Formula	Symmetry	System	Functional	Remark	Result
purple gold	Fm-3m	Ni(Au) defect, chemical-potential range limited by precipitation of the pure elements or by vacancies forming spontaneously, without other compounds as competing phases	r2SCAN meta-GGA	not checked against measurements	solution energy of Ni under Au-rich conditions, relative to bulk Ni 0.04 eV; solution energy of Ni under Al-rich conditions, relative to bulk Ni -1.41 eV
tantalum metal	Im-3m	Rh(Ta) defect	PBEsol on r2SCAN geometries	not checked against measurements	heat of solution of Rh from bulk rhodium -1.28 eV
TiSi2	Cmcm	S trapped at a vacancy of Ti, S next to 8 Si, including the vacancy's formation, S taken from H2S with release of H2, removed Ti referred to the pure element	r2SCAN+rVV10 on rescaled r2SCAN geometries	not checked against measurements	solution energy without ZPE correction 4.84 eV; dissolution energy with r2SCAN zero-point correction 4.75 eV
an extra Co atom in organosilicate glass (SiCOH) with one methyl group to three Si	-	charge 0, mean over cells' lowest sites	PBEsol on r2SCAN geometries	not checked against measurements; the glass is a bond-switching model	incorporation energy with respect to bulk Co 4.47 eV; solution energy relative to a free Co atom -1.35 eV